* Ca3BN3 in No. 123, neutral N vacancy defect (5-fold site), supercell of 28 atoms: PBE+D4 (remark: doubtful) net spin moment of the cell 1 μB
* ordered Cs0.75Rb0.25Cl in No. 65, neutral Cl self-interstitial, supercell of 32 atoms: PBE+rVV10L net spin moment of the cell 1 μB, largest spin moment on one atom 0.379 μB
* GaAl5P6 in No. 6, Se-on-P substitution (site 6 of 6), 1-in-12 replacement: MS2 (remark: doubtful) net spin moment of the cell 0.420 μB, largest spin moment on one atom 0.011 μB
* ordered In0.5Ga0.5P in No. 8, neutral P self-interstitial, supercell of 36 atoms: DFT-LDA (remark: doubtful) net spin moment of the cell 0.500 μB, largest spin moment on one atom 0.140 μB
* CaFCl in No. 194, neutral F vacancy defect, supercell of 24 atoms: RPBE net spin moment of the cell 0.999 μB, largest spin moment on one atom 0.079 μB
* Ca2PbO4 in No. 55, neutral Pb vacancy defect, supercell of 28 atoms: r2SCAN meta-GGA net spin moment of the cell 4.001 μB, largest spin moment on one atom 0.693 μB
* Na2Cu2TeO6 in C2/m, neutral Na-on-Cu antisite, 33-atom cell: r2SCAN meta-GGA net spin moment of the cell 0.000 μB, largest spin moment on one atom 0.648 μB
* Cs2PtCl6 in No. 225, Se-on-Cl substitution, 1-in-24 replacement: r2SCAN meta-GGA net spin moment of the cell 1 μB, largest spin moment on one atom 0.457 μB
* ordered Hg0.5Mg0.5Se in No. 156, Au-on-Mg substitution, 1-in-9 replacement: r2SCAN meta-GGA (remark: doubtful: the moment doesn't fit the electron count, so bands are partly filled on this k-mesh) net spin moment of the cell 0.503 μB, largest spin moment on one atom 0.118 μB
* HfZrO4 in Pban, Bi substituting for Zr, 1 in 4: GGA-PBE net spin moment of the cell 0.999 μB, largest spin moment on one atom 0.163 μB
* Ag3Cu3N2 in No. 115, Mg-on-Ag substitution (site 2 of 2), 1-in-12 replacement: GGA-PBE (remark: doubtful) net spin moment of the cell 0.017 μB, largest spin moment on one atom 0.000 μB
* CdZnTe2 in P3m1, In substituting for Cd (site 2 of 3), 16.7% In: GGA-PBE (remark: doubtful) net spin moment of the cell 0.108 μB, largest spin moment on one atom 0.018 μB
* ordered Mg0.5Zn0.5O in No. 31, neutral Mg vacancy defect, supercell of 32 atoms: GGA-PBE net spin moment of the cell 2 μB, largest spin moment on one atom 0.212 μB
* LiNbO3-type MgSiO3, neutral Mg vacancy defect, supercell of 40 atoms: PBE+D3(BJ) net spin moment of the cell 2 μB, largest spin moment on one atom 0.218 μB
* cuprite (Cu2O), Ni-on-Cu substitution, 1-in-16 replacement: GGA-PBEsol net spin moment of the cell 0.983 μB, largest spin moment on one atom 0.484 μB
* VF4, Sc-on-vanadium substitution in a sheet, 1-in-4 replacement: GGA-PBEsol net spin moment of the cell 2 μB, largest spin moment on one atom 0.875 μB
* Mg6S2Se3Te in P3m1, Cl substituting for S (site 1 of 2), 1 in 6: r2SCAN meta-GGA (remark: doubtful: the moment doesn't fit the electron count, so bands are partly filled on this k-mesh) net spin moment of the cell 0.778 μB, largest spin moment on one atom 0.021 μB
* SnSiO4 in C2221, P substituting for O (site 1 of 2), 12.5% P: GGA-PBEsol net spin moment of the cell 1 μB, largest spin moment on one atom 0.367 μB
* RuS2 in No. 58, Mn-on-Ru substitution, 1-in-8 replacement: r2SCAN meta-GGA net spin moment of the cell 1 μB, largest spin moment on one atom 1.220 μB
* marcasite-type FeSe2 in Pnnm, Mn substituting for Fe, 1 in 8: GGA-PBEsol (remark: doubtful) net spin moment of the cell 0.994 μB, largest spin moment on one atom 1.169 μB
* beta-Si3N4 in P63/m, neutral N vacancy (site 1 of 2), 28-atom cell: r2SCAN meta-GGA net spin moment of the cell 1 μB, largest spin moment on one atom 0.111 μB
* β-Ge3N4, C-on-N substitution (site 1 of 2), 1-in-16 replacement: GGA-PBE net spin moment of the cell 1 μB, largest spin moment on one atom 0.379 μB
* thortveitite-type Cd2As2O7, N-on-O substitution (site 2 of 3), 1-in-21 replacement: GGA-PBE net spin moment of the cell 1 μB, largest spin moment on one atom 0.489 μB
* InAs in No. 156, Mn-on-In substitution, 1-in-18 replacement: HSE06 hybrid DFT net spin moment of the cell 4 μB, largest spin moment on one atom 4.182 μB
* CdInAlO4 in No. 160, Pb-on-In substitution, at a (0001) biaxial strain of +1.5% (ordered structure's axes), site fraction 1/4: PBE+D3 (remark: doubtful) net spin moment of the cell 0.125 μB, largest spin moment on one atom 0.061 μB
* GeTi3O8 in C222, N substituting for O (site 1 of 3), 4.17% N: r2SCAN meta-GGA net spin moment of the cell 1 μB, largest spin moment on one atom 0.533 μB
* Na3VO4 in I-42m, neutral H interstitial, under +2.4% of biaxial strain in the (001) plane, 32-atom cell: GGA-PBEsol net spin moment of the cell 1 μB, largest spin moment on one atom 0.507 μB
* TiSiC2 in P3m1, Fe substituting for Si (site 4 of 4), 1 in 12: GGA-PBE (remark: doubtful: the moment doesn't fit the electron count, so bands are partly filled on this k-mesh) net spin moment of the cell 2.375 μB, largest spin moment on one atom 1.558 μB
* ordered Ge0.375Si0.625 in No. 25, neutral Si vacancy defect (next to 2 Ge and 2 Si), biaxially strained by +1.5% in the (001) plane, cell of 32 atoms: GGA-PBEsol (remark: doubtful) net spin moment of the cell 0.144 μB, largest spin moment on one atom 0.022 μB
* GeSi2O6 in No. 5, N-on-O substitution (site 2 of 3), with 4.17% nitrogen: GGA-PBE net spin moment of the cell 1 μB, largest spin moment on one atom 0.302 μB
* GeSiN2O in Cm, P substituting for O (next to 2 Si), 1 in 6: GGA-PBEsol net spin moment of the cell 1 μB, largest spin moment on one atom 0.316 μB
* ordered PbHf0.5Ti0.5O3 in No. 25, F-on-O substitution (next to 1 Hf), with 8.33% fluorine: GGA-PBE (remark: doubtful) net spin moment of the cell 0.001 μB, largest spin moment on one atom 0.001 μB